Calculated properties

O6Ti3V in Pm, no. 6 / GGA-PBEsol / cell parameter a: 4.859 Å / cell length b: 2.899 Å / lattice constant c: 7.633 Å
Al4Ni3Rh in P4/mmm, no. 123, (110) surface, 10.2 Å thick layer / HSEsol / calculated bandgap energy: 0.00 eV
Ba2BiCu3O6 in P4/mmm, no. 123, (101) surface, 11.0 Å thick layer / DFT-LDA / workfunction: 3.81 eV
GaNiY in Pnma, no. 62, (010) surface, 8.5 Å thick layer / optB86b-vdW / workfunction: 3.88 eV
Al2Ni2PtRu, (110) film, ca. 8 Å thick / optPBE-vdW / workfunction: 4.99 eV
Ge7S2Se2Te3 in Cm, no. 8, gallium at the germanium position (site 6 of 7), site fraction 1/28 / PET-MAD-S 1.6 (machine-learned potential) / substitution energy E_sub: -0.31 eV
Sc6Si2C in Fm-3m, Hf substituting for Sc, 1 in 24 / HSE06 hybrid DFT / substitution energy E_sub: 0.37 eV
BaCoSi in P4/nmm, no. 129, neutral missing barium atom, supercell size: 24 atoms / GGA-PBEsol / density of states within about 0.4 eV of the Fermi energy: 0.714 states/eV per atom / electron spin polarization in an energy window around EF: 1.02 % / highest spin moment of any atom: 0.059 Bohr magnetons
ReS3SeW in Cm, no. 8, sheet, 2L / MS-PBEl / density of states within about 0.2 eV of the Fermi energy: 0.474 states/eV per atom
Cu2Ge2Mg2Y in R-3m, no. 166, (11-20) surface, 4.2 Å thick layer / DFT-LDA (remark: doubtful: it includes the strain energy of another functional's geometry) / surface energy γ: 1.09 J m-2
HfInPtRh in I-4m2, no. 119, (100) surface, 4.2 Å thick layer / DFT-LDA / calculated bandgap energy: 0.00 eV
6R-TaS2 in R3m / vdW-DF-C09 / density of states within about 0.4 eV of the Fermi energy: 0.529 states/eV per atom
Cu2NiSn4 in R-3m, no. 166, (10-11) surface, 10.8 Å thick layer / GGA-PBEsol / workfunction: 4.33 eV
B2Ca2O7Si in P-42_1m, no. 113, (100) surface, 10.6 Å thick layer / HSEsol / calculated bandgap energy: 6.18 eV
SO3 in P21/c, V substituting for S, 1 in 8 / DD-RSH-CAM (remark: doubtful) / calculated max. energy gap near EF: 6.692 eV / calculated occupied-unoccupied gap: 6.692 eV / total spin moment per cell: 1 Bohr magnetons / highest spin moment of any atom: 0.847 Bohr magnetons
CHf2Zn in R-3m, no. 166, (11-20) surface, 6.5 Å thick layer / HSE06 hybrid DFT / workfunction: 3.33 eV
Hf3TiIn in Cmcm, (001) surface, 6.5 Å film / HISS / density of states within about 0.2 eV of the Fermi energy: 0.875 states/eV per atom
ordered Hg0.5Zn0.5S in Pna2_1, no. 33, phosphorus at the sulfur position (site 1 of 2), site fraction 1/16 / r2SCAN+rVV10 / substitution energy E_sub: 2.20 eV
Al7GeTi8 in Imma, no. 74, dopants far apart / HSE06 hybrid DFT / density of states within about 0.4 eV of the Fermi energy: 0.532 states/eV per atom
BaScAsO5 in C2/c, neutral O vacancy (site 2 of 3), 32-atom cell, from the pure elements / r2SCAN meta-GGA / ΔEf: 3.07 eV
Ba2CuF2O2 in I4/mmm, no. 139, neutral interstitial oxygen, 35-atom simulation cell, with respect to the elemental phases / SevenNet-0 (machine-learned potential) / ΔEf: 0.44 eV
fluorite-type cobalt disilicide, indium at the cobalt position, site fraction 1/16 / HSE06 hybrid DFT / substitution energy E_sub: 3.71 eV
CoFeTaTi in F-43m, no. 216 / DFT-LDA / magnetic moment per atom: 0.34 μB/atom
C54 titanium disilicide, silver at the silicon position, site fraction 1/24 / r2SCAN+SOC (remark: doubtful: it includes the strain energy of another functional's geometry) / substitution energy E_sub: 2.35 eV
iron chromium sulfide in C2/m, no. 12, (010) surface, 7.8 Å thick layer / GGA-PBEsol (remark: doubtful) / workfunction: 5.08 eV
CuNiPd4Sn2 in Pmmm, no. 47 / GGA-PBEsol / bulk elastic modulus: 173 GPa
BiCPbSc4 in Cmcm, no. 63 / r2SCAN+rVV10+SOC (remark: doubtful: it includes the strain energy of another functional's geometry) / E_f: -0.85 eV atom⁻¹
Ag3Pt2 in I4/mmm, no. 139, (001) surface, 10.3 Å thick layer / SevenNet-l3i5 (machine-learned potential) / surface energy γ: 1.20 J m-2
AlMnNb6 in Pm-3, no. 200, neutral manganese-on-aluminum antisite defect, supercell size: 32 atoms / GGA-PBEsol / mean outward relaxation of the nearest neighbours around the defect: -0.041 Å / greatest distance moved by any host atom: 0.041 Å
O3SrTc in C2/m, no. 12, (001) surface, 8.2 Å thick layer / HSE06 hybrid DFT / surface energy γ: 1.02 J m-2
BeHg5Te6 in Cm, no. 8, (010) surface, 13.5 Å thick layer / HSEsol / calculated bandgap energy: 1.16 eV
AlB2-type magnesium diboride in P6/mmm, no. 191, sodium at the magnesium position, site fraction 1/8 / r2SCAN+SOC / density of states within about 0.4 eV of the Fermi energy: 0.217 states/eV per atom